Computed values

- substitutional Zr on the Zn site at the 180° domain wall lying in the (21-30) plane of wurtzite ZnO, IDB* domain wall, kink-to-kink distance 2½ cells, step carried by the kinks already present, charge state q = +2, planar defect density of 1 per 89 Å² of wall: HSE06 on r2SCAN+rVV10 geometries (remark: not checked against measurements; uncorrected for its images' field, which can attract the wall) migration barrier for the domain-wall step through the defect, easier direction 0.111 eV, domain-wall step barrier through the defect, harder direction 0.112 eV, overall migration barrier of the domain wall past the defect in the easier direction 0.751 eV, overall energy barrier for the domain wall to pass the defect, harder direction 0.758 eV
- substitutional N on the O site at the 180° domain wall lying in the (21-30) plane of wurtzite ZnO, IDB* domain wall, kink-to-kink distance 2½ cells, step carried by the kinks already present, charge state q = -1, planar defect density of 1 per 89 Å² of wall: HSE06 on r2SCAN+rVV10 geometries (remark: not checked against measurements; uncorrected for its images' field, which can attract the wall) migration barrier for the domain-wall step through the defect, easier direction 0.409 eV, domain-wall step barrier through the defect, harder direction 0.410 eV, overall migration barrier of the domain wall past the defect in the easier direction 0.621 eV, overall energy barrier for the domain wall to pass the defect, harder direction 0.643 eV